PBE0-D3(BJ)/SMD//B3LYP-D4 gives water-induced Si–O bond rupture facilitated by aqueous H3PO4 in the organosilicate low-k model compound Si(CH3)(OH)2-OH (associative attack at 1 molar etchant, with 3 more water molecules included explicitly) (remark: this method missed its lab check; in ωB97M-V/SMD it lies below a neighboring minimum, so is no barrier from that side) a ΔG(separated reactants → TS1) for Si-O formation with 2 H transfers at 25 °C of 73.4 kJ mol⁻¹. r2SCAN+rVV10 predicts that a lone sulfur adatom on otherwise adsorbate-free β-Si3N4(0001) (remark: the surface is metastable, as it has a lower form) has an adatom–Si bond length (shortest) at the lowest-barrier diffusion transition state of 2.23 Å, a Δz from the clean surface's topmost atom, at the saddle point of the hop with the lowest activation energy of 0.75 Å, a net Bader charge at the saddle point of the lowest-energy hopping path of -0.43 e and a magnitude of the adatom's Hirshfeld spin moment at the transition state of the lowest-barrier hop of 0.00 μB. HSE06 on r2SCAN geometries gives an O atom (bonded to 1 In, 2 Ga and 1 Zn; to 1 In, 1 Ga and 2 Zn without the defect; 3.98 Å from the defect) at an O vacancy (charge +2; the missing O was bonded to 2 In and 1 Ga; nearest metals In at 2.0 Å, Ga at 2.1 Å, Ga at 2.5 Å, In at 2.7 Å and Ga at 3.3 Å) in amorphous InGaZnO4 quenched at 3 K/ps (remark: such values missed their lab check; a learned potential made the glass) an electric quadrupole coupling constant C_Q of the O-17 nucleus of 3.08 MHz. HSEsol predicts that a complex of a P atom occupying a Si lattice site and a La atom occupying a Hf lattice site (P_Si–La_Hf) in hafnon (HfSiO4) (lowest-energy structure taken separately for each charge) (remark: the supercell may bias an open shell's anisotropy; not checked against measurements) has a min eig(P_ij), elastic dipole tensor, q = +1, E_F − E_VBM = 0 (positive for expansion) of 19.4 eV, a second-largest principal value of the elastic dipole tensor P_ij at q = +1 with the Fermi level at the valence band edge (positive sign for expansion) of 20.3 eV and a largest principal value of the elastic dipole tensor in charge state +1 with the Fermi level at the VBM (positive for lattice expansion) of 23.9 eV. harmonic transition-state theory on rev-vdW-DF2 predicts that RuCl2* → RuCl* + Cl* on Al/Ru-terminated RuAl(110) (remark: this method missed its lab check on barriers; the barrier may be too low, as DFT didn't follow the whole path) has a log10(k_f/s⁻¹) at 200 °C of 8.0, a log10(k_f/s⁻¹) at 300 °C of 8.8, a log10(k_f/s⁻¹) at 400 °C of 9.3 and a log10 k_b (s⁻¹ per site, unit coverages) at 300 °C of 6.0. RPBE predicts that grain-boundary diffusion of W in the fcc Rh Σ5 (001) twist boundary (remark: the same calculation in r2SCAN missed its lab check) has a total activation energy for diffusion along [310] of 2.17 eV, a total activation energy for diffusion along [-130] of 2.15 eV, a change in diffusion activation energy from bulk to boundary (direction of lowest activation energy) of -1.76 eV and an activation energy in the easiest direction minus the bulk value, plus the segregation energy of -1.91 eV. ωB97M-V/C-PCM//B3LYP-D4 gives the Si-O bond cleavage of SiH3-OH by aqueous OH⁻ (associative attack at 1 molar etchant, with 3 more water molecules included explicitly) (remark: this method missed its lab check) a Gibbs energy change ΔG for forming the prereaction complex from the separated reactants at 25 °C of -15.5 kJ mol⁻¹, an activation free energy from the separated reactants to the first transition state (Si–O bond formation) at 25 °C of 33.5 kJ mol⁻¹, a relative Gibbs energy of the intermediate adduct (25 °C, separated reactants taken as zero) of 4.7 kJ mol⁻¹, a free energy of the second transition state (Si–O bond breaking) relative to the isolated reactants at 25 °C of 36.2 kJ mol⁻¹ and a free energy of the product complex with respect to the isolated reactants at 25 °C of -17.5 kJ mol⁻¹. r2SCAN gives an O atom (bonded to 2 In and 1 Ga; 3.93 Å from the defect) at interstitial H (charge -1; as a hydroxyl; nearest metals In at 2.1 Å, In at 2.4 Å, In at 2.4 Å, In at 2.7 Å and In at 2.8 Å) in a-InGaO (In:Ga = 2:1) (remark: not checked against measurements; a learned potential made the glass; the structure isn't a minimum in HSE06; it may ionize in a larger cell; metals trap two of the electrons, and in HSE06 such forms are almost never as stable as charge +1; without the cell's charged background, about 0.2 eV higher per unit of positive charge; with the core hole its sign may differ) an initial-state chemical shift of the O 1s binding energy from its mean in the defect-free film of -0.42 eV and a defect-induced initial-state shift in the O 1s binding energy of the same atom of 0.14 eV. HSE06 ΔSCF on r2SCAN+rVV10 geometries predicts that an N atom (bonded to 2 C and Zr; one of 3 alike) of intact adsorbed Zr(NEtMe)4 on surface of dried amorphous SiO2, with exposed Si atoms under strain and 1.4 free OH per square nanometre (0.69 nm⁻² coverage) (remark: not checked against measurements; one small patch, and a learned potential made the glass; the surface is metastable, as it has a lower form; at best metastable, as a reacted form is lower) has a N 1s CLS vs. N bonded to 2 C and Zr in gaseous tetrakis(ethylmethylamido)zirconium(IV) of 0.60 eV. r2SCAN on r2SCAN+rVV10 geometries predicts that an O atom (bonded to H and C, and to Ti of the surface; donating an H bond to F) of intact adsorbed EtOH on fluorinated (101) surface of anatase TiO2 carrying 5.2 terminal (singly bonded) and 5.2 bridging F per nm² (0.86 nm⁻² coverage) has a Bader charge on O in the ground state of -1.18 e, an atoms-in-molecules (AIM) charge on O with the core vacancy present and its charge counted of -0.74 e and a gain in QTAIM electron population of the adsorbate due to the core hole (exaggerates the charge transfer) of 0.21. binary-encounter-Bethe (BEB) theory on G0W0 levels//ωB97X-D3(BJ) gives gaseous BeBr (name: beryllium monobromide) (remark: not checked against measurements) a total electron-impact ionization cross section Q_ion(70 eV) of 6.41 Å², a total electron-impact ionization cross section Q_ion(100 eV) of 5.87 Å², a total electron-impact ionization cross section Q_ion(200 eV) of 4.28 Å², a total electron-impact ionization cross section Q_ion(500 eV) of 2.36 Å² and a total electron-impact ionization cross section Q_ion(1000 eV) of 1.39 Å². HSE06 ΔSCF on r2SCAN+rVV10 geometries gives an N atom (bonded to 3 Si) of intact adsorbed trisilylamine on bare (001) surface of monoclinic HfO2 (0.95 nm⁻² coverage) (remark: not checked against measurements; the surface is metastable, as it has a lower form; at best metastable, as a reacted form is lower; a bond of the surface opens) a shift in N 1s core ionisation energy relative to nitrogen attached to 3 Si in SiH3(NSi2H6) gas of -0.51 eV. r2SCAN ΔSCF gives a Zn atom (neighbours O at 1.90, 1.91 and 1.96 Å; H at 1.71 Å; nearest metal Zn at 2.88 Å; 1.71 Å from the defect) at an O vacancy holding one H (charge -1; as H on metal; the missing O was bonded to 3 In and 2 Zn; nearest metals In at 1.8 Å, Zn at 2.1 Å, In at 2.3 Å, In at 2.8 Å and Zn at 2.9 Å) in a-InZnO (In:Zn = 1:2) (remark: not checked against measurements; a learned potential made the glass; it may ionize in a larger cell; metals trap two of the electrons, and in HSE06 such forms are almost never as stable as charge +1; without the cell's charged background, about 0.2 eV higher per unit of positive charge) a Zn 2p core-level binding energy shift relative to the Zn average in the defect-free film of 0.28 eV. r2SCAN gives manganese at the coincidence-lattice interface between the (110) face of Mo and the (001) face of TiN (0.84 nm² of interface per solute atom, surface cell ratio 12:10, relative rotation 26.2°, residual TiN strain -1.9% / -4.1%) (remark: not checked against measurements; an idealized interface, with no sites tried inside the TiN) an E_seg,min (from a bulk Mo substitutional site, negative if bound) of -0.40 eV. PBE0-D3(BJ)/SMD//B3LYP-D4 predicts that HF-induced Si–Si bond scission in the silicon model cluster SiF3–Si(OH)3 in the aqueous phase (associative attack at 1 molar etchant, with 3 more water molecules included explicitly) (remark: this method missed its lab check; in ωB97M-V/SMD it lies below a neighboring minimum, so is no barrier from that side) has a Gibbs free energy change at 25 °C from the isolated reactants to the third transition state (transfer of hydrogen) of 70.6 kJ mol⁻¹. r2SCAN+rVV10 with PBEsol's Born charges and ε∞ gives NaTaO3 with the perovskite structure ((110)-oriented film under -2% biaxial strain, Pnma phase, pseudocubic axes with a ≤ b, single domain, constant strain, T = 0 K) (remark: this method missed its lab check; its force constants are noisier than usual; the soft mode is very sensitive to the pseudopotentials) a smallest principal value of the zero-frequency dielectric tensor of 52.9, a second-largest principal static dielectric constant of 92.8 and a maximum principal static relative permittivity of 151.